First-principles data

At the rev-vdW-DF2 level, paraelectric SbSI (space group Pnma) shows a formation energy from the elements of -0.55 eV atom⁻¹. In the lab, SbSI (phase not stated) shows a formation enthalpy of -25.4 kcal/mol (vapour pressure measurement).

At the rSCAN level, FeB-type TiSi (space group Pnma) shows a density of states N(E) averaged over approximately E_F ± 0.4 eV of 0.368 states/eV per atom.

At the DFT (PBEsol) level, In6AsPSb4 (space group P3m1) (1 + 1 superlattice) shows a formation energy from the elements of -0.08 eV atom⁻¹.

According to PET-MAD-S 1.6 (machine-learned potential), In2Al2As3Sb (space group C2) has a G_H of 29.44 GPa, a polycrystalline Young's modulus (Hill) of 75.55 GPa and a highest Γ-point phonon frequency of the simulation cell of 343.4 cm-1.